{"formula": "amorphous Al2O3 with 7.2 OH per nm²", "case": "surface Al atom (bonded to 4 O; 3.0 Å below the adsorbate-free surface's top heavy atom) beside reacted W(NtBu)2(NMe2)2 (turned into C12H31N4W (with H from the slab, on O)), coverage 0.45 per nm²", "xc": "r2SCAN ΔSCF on r2SCAN+rVV10 geometries", "remark": "its lab check passed, but had no case like this; one small patch, and a learned potential made the glass; the surface is metastable, as it has a lower form; its calibration, in a metal, may not carry over; other products may be lower", "EB(Al 2p3/2) (adsorbate-free surface E_vac = 0, calibrated to one experimental line) [eV]": 79.34}